According to PBEsol+D3(BJ), tetragonal LiLaBi2 [P4/nmm, tetragonal] (remark: doubtful: it includes the strain energy of another functional's geometry) has an enthalpy of formation of -0.83 eV per atom.
According to PET-OMAD-S (machine-learned potential), trigonal Al6AsNSb4 [P3m1, trigonal] has an enthalpy of formation of -0.08 eV per atom.
According to MACE-MPA-0+D3(BJ) (machine-learned potential), triclinic Sn4S3O5 [P1, triclinic] has an enthalpy of formation of -1.18 eV per atom.
At the r²SCAN level, GaAl3O6 [R3] (remark: doubtful: it includes the strain energy of another functional's geometry) shows an enthalpy of formation of -2.96 eV per atom.
According to GGA-PBE, tetragonal HfZrSi2O8 [I-4m2, tetragonal] (remark: doubtful: it includes the strain energy of another functional's geometry) has an enthalpy of formation of -3.09 eV per atom.
At the PBE+D3(BJ) level, hexagonal In2SeS [P-6m2, hexagonal] shows an enthalpy of formation of -0.54 eV per atom.
According to LDA, monoclinic In3Ga3Al2Sb8 [Cm, monoclinic] has an enthalpy of formation of -0.10 eV per atom.
According to MACE-MPA-0 (machine-learned potential), Mn2CoNiP2 [Pmn21] has an enthalpy of formation of -0.64 eV per atom.
According to GGA-PBE, In5P4As [Imm2] has an enthalpy of formation of -0.24 eV per atom.
According to LAK, triclinic Na8TiSiO8 [P1, triclinic] (remark: doubtful: it includes the strain energy of another functional's geometry) has an enthalpy of formation of -2.37 eV per atom.
At the GGA-PBE level, rhombohedral CdInAlO4 [R3m, rhombohedral] shows an enthalpy of formation of -1.85 eV per atom.
According to r²SCAN, monoclinic BiSbSeTe2 [Pm, monoclinic] (remark: doubtful: it includes the strain energy of another functional's geometry) has an enthalpy of formation of -0.25 eV per atom.
According to GGA-PBE, Na4SiGeS6 [Cm] has an enthalpy of formation of -0.93 eV per atom.
At the GGA-PBEsol level, Li2ScInO4 [I-4m2] shows an enthalpy of formation of -2.40 eV per atom.
According to GGA-PBEsol, a 2D form of rhombohedral InGaSeTe [R3m, rhombohedral] (number of layers: 1) (remark: doubtful: it includes the strain energy of another functional's geometry) has an enthalpy of formation of -0.38 eV per atom.
According to optB88-vdW, monoclinic Ni8Al4Bi3Sb [Cm, monoclinic] has an enthalpy of formation of -0.15 eV per atom.
At the GGA-PBEsol level, TaNbP2O10 [P4mm] shows an enthalpy of formation of -2.58 eV per atom.
According to GGA-PBE, orthorhombic Ag2Cd [Immm, orthorhombic] has an enthalpy of formation of -0.06 eV per atom.
At the GGA-PBEsol level, a sheet of Hf3ZrSe8 (remark: doubtful: it includes the strain energy of another functional's geometry) shows an enthalpy of formation of -1.31 eV per atom.
According to LDA, a sheet of Sn2S2SeTe [Cm] (1 layer) has an enthalpy of formation of -0.24 eV per atom.
At the PBE+D2 level, orthorhombic AlBSbP [I212121, orthorhombic] (remark: doubtful: it includes the strain energy of another functional's geometry) shows an enthalpy of formation of 0.03 eV per atom.
According to r2SCAN+rVV10, rock-salt yttrium monosulfide (remark: doubtful: it includes the strain energy of another functional's geometry) has an enthalpy of formation of -2.36 eV per atom.
At the GGA-PBEsol level, tetragonal Ag4CaCdN2I2 [I4/mmm, tetragonal] shows an enthalpy of formation of -0.01 eV per atom.
At the GGA-PBE level, a 2D form of In5GaTe5Se (remark: doubtful: it includes the strain energy of another functional's geometry) shows an enthalpy of formation of -0.36 eV per atom.